First-principles data

formula  symmetry  case  method  remark  result
gaseous HfF4(NHMe2)  -  name: (dimethylamine)tetrafluorohafnium  G0W0@ωB97X-D3(BJ)//ωB97X-D3(BJ)  not checked against measurements  binding energy of occupied level 1 (counted from the highest, with levels of like energy grouped) 11.7 eV; binding energy of occupied level 2 (counted from the highest, with levels of like energy grouped) 13.9 eV; binding energy of occupied level 3 (counted from the highest, with levels of like energy grouped) 14.2 eV; binding energy of occupied level 4 (counted from the highest, with levels of like energy grouped) 14.4 eV; binding energy of occupied level 5 (counted from the highest, with levels of like energy grouped) 14.4 eV; binding energy of occupied level 6 (counted from the highest, with levels of like energy grouped) 14.9 eV
Si dangling bond (three O back bonds) near the SiO2/Si(001) interface (model 3)  -  3.6 Å into the amorphous SiO2 from interface 2, total charge 0, reaction: Si-H + NH3 → Si-NH2 + H2  HISS  one path at one site in one model; an end point may not be fully relaxed; the reactants have a lower arrangement; not checked against measurements  energy of the initial state relative to the neutral passivated site alone and NH3 in the gas 0.15 eV
reaction Rh(Cp)* → Rh(cyclo[CCHCHCHCH])* + H* on Rh(100)  -  -  optB88-vdW//rev-vdW-DF2  this method puts whole depositions too far uphill; an adsorbate's ring lies on the surface, and has nearly left its metal  reaction energy (each species adsorbed separately) 0.04 eV
InGaZnO4 (amorphous, low density, 4.75 g/cm³)  -  O atom (bonded to 2 In and 1 Ga; 3.99 Å from the defect) at interstitial H (charge +1; as a hydroxyl; nearest metals Ga at 2.4 Å, Zn at 2.6 Å, In at 2.7 Å, Ga at 3.2 Å and Zn at 3.3 Å)  HSE06 on r2SCAN geometries  such values missed their lab check; a learned potential made the glass; includes a lasting rearrangement of the glass  quadrupole coupling C_Q of ¹⁷O 6.65 MHz
rutile GeO2  P42/mnm  substitutional vanadium impurity at the Ge site, charge 0, spin 1/2, about D2h symmetry, nucleus: O with 3 Ge at 1.87 to 1.92 Å, 3.45 Å from the atom with the most spin, mean of 4 alike  HSE06 hybrid DFT  -  principal ¹⁷O hyperfine value (smallest in size) -1.54 MHz; principal ¹⁷O hyperfine value (middle in size) -1.96 MHz; principal ¹⁷O hyperfine value (largest in size) -3.24 MHz; core-polarization part of the isotropic ¹⁷O hyperfine coupling 0.27 MHz
Zn-doped polar orthorhombic ZrO2 (Pca2₁) with Zn on 3.12% of cation sites and charge-compensating vacancies on 1.56% of O sites  -  (001) film, 0% biaxial strain, Zr31ZnO63 SQS cell, homogeneous polarization switching with polar and spacer layers interchanged  DFT (PBEsol)  the same calculation in r2SCAN+rVV10 missed its lab check; real films switch at far lower fields  intrinsic coercive field from the path's steepest slope (forward) 8.4 MV/cm; intrinsic coercive field from the path's steepest slope (backward) 6.0 MV/cm
indium zinc oxide (amorphous, 1 In per 3 Zn)  -  O atom (bonded to 4 Zn at 1.88 to 2.00 Å), defect-free, melt-quenched sample 6  r2SCAN with semicore states  such values missed their lab check; a learned potential made the glass  quadrupole coupling C_Q of ¹⁷O 1.63 MHz
polar orthorhombic HfO2  Pca21  complex formed by a substitutional Sr impurity at the Hf site and a substitutional Y impurity at the Hf site, most stable configuration of each charge state  HSE06 hybrid DFT  the pair may not be bound; not checked against measurements  lowest principal value of the elastic dipole (positive if it expands the crystal) (charge -3, Fermi level at the valence band top) 23.2 eV; middle principal value of the elastic dipole (positive if it expands the crystal) (charge -3, Fermi level at the valence band top) 32.5 eV; highest principal value of the elastic dipole (positive if it expands the crystal) (charge -3, Fermi level at the valence band top) 43.1 eV